PtSBr2 [P21/m]
functional: LDA
lowest optical phonon at the zone centre (negative if imaginary): 48.42 cm⁻¹

tetragonal Au-In-Sn compound Au$_{2}$In$_{3}$Sn [P$\bar{4}$m2]
functional: r²SCAN-L
density of states within about 0.2 eV of the Fermi level: 0.316 states/eV per atom

ZrHf2S2Se4 [P3m1]
functional: SCAN+rVV10
mean electron mass: 0.61 m_e

Cu2ZnSiS2Te2 [C2], +0.75% biaxial strain in the (001) plane
functional: HSE06
volume: 22.4 Å³/atom

Ruddlesden-Popper K$_{3}$Zn$_{2}$F$_{7}$
functional: rVV10
remark: doubtful: it includes the strain energy of another functional's geometry
energy of formation: -2.74 eV/atom

tetragonal Ti-Mn-Fe compound Ti$_{3}$MnFe$_{2}$ [P4/mmm], at 2 GPa
functional: r2SCAN
remark: without LO-TO splitting
top optical phonon: 378 cm-1

Ca2Rh3Pt2B4 [Fmmm]
functional: r²SCAN+rVV10
density of states within about 0.4 eV of the Fermi level: 0.288 states/eV per atom

Zr2NbB6 [P6/mmm]
functional: MS1
energy of formation: -0.89 eV/atom

trigonal HgCd$_{3}$Se$_{3}$Te [P3m1]
functional: Stillinger-Weber (force field)
volume: 29.1 Å³/atom

monoclinic Al$_{4}$PAsSb$_{2}$ [Cm]
functional: HSE06
mean electron mass: 0.16 m_e

cubic cadmium(II) selenide [F$\bar{4}$3m], [111] axis strained uniaxially by -1.5%
functional: r2SCAN
lattice constant a: 6.127 Å
density: 5.528 g/cm³
mean distance to the nearest neighbour: 2.648 Å
shortest distance from Cd to its first shell of neighbours: 2.648 Å
longest distance from Cd to its first shell of neighbours: 2.655 Å
mean transverse strain: 0.469 %
experiment: unstrained CdSe (cubic, F-43m): a = 6.052 Å; unstrained CdSe (zinc blende, F-43m): density = 5.66 g/cm³

trigonal molybdenum tantalum niobium carbide Mo$_{3}$Ta$_{2}$NbC$_{6}$ [P$\bar{3}$m1]
functional: HSE06
density of states within about 0.4 eV of the Fermi level: 0.362 states/eV per atom